Calculated properties

## AgBiF4 (I41md), (110) surface, 10.8 Å film
DFT-PBEsol results
EA: 3.8 eV

## (100)-oriented RbCl2 surface (I4/mmm), 6.7 Å film
TASK results
EA: 3.2 eV

## W2SnS4Se2, neutral V_{W} defect (next to 3 S and 3 Se) in a sheet, 27-atom cell
DFT-PBEsol results
remark: doubtful
EA: 5.1 eV

## Hf2TiS5Se, neutral Se-on-S antisite (site 2 of 5) in a sheet, 27-atom cell
r2SCAN+D3(BJ)-ATM results
EA: 5.5 eV

## (11-20)-oriented ordered MgSe0.25Te0.75 surface (R3m), 6.7 Å film
HSEsol results
EA: 3.1 eV

## 2H-YCuO2 (P63/mmc), (11-20) surface, 8.8 Å film
DFT (r2SCAN) results
EA: 1.5 eV

## Bi5Sb7, (010) film, about 13 Å thick ({11-20} on the underlying hexagonal axes), with P for the outermost Sb
DFT (r2SCAN) results
EA: 4.3 eV

## (100)-oriented BaTiO3 surface (C2/m), 12.9 Å film
r2SCAN+D3(BJ)-ATM results
EA: 1.5 eV
experimental value: BaTiO3 (P4mm): electron affinity = 3.82 eV

## (11-20)-oriented Sn2Ge3SeTe4 surface (R3m), 6.5 Å film
r2SCAN+rVV10 results
remark: doubtful: the cell's symmetry or starting geometry may have kept it from a lower structure
EA: 4.3 eV

## Mo2SSe2Te (C2/m), two-dimensional structure, 1 layer
DFT (LDA) results
remark: doubtful
EA: 3.8 eV

## (10-11)-oriented Ge5Si surface (P-62m), 8.8 Å film, hydrogen-capped
DFT (LDA) results
EA: 3.5 eV

## MgGa2Te4 (R-3m), two-dimensional structure, 2 layers
HSE06+D3 results
EA: 4.1 eV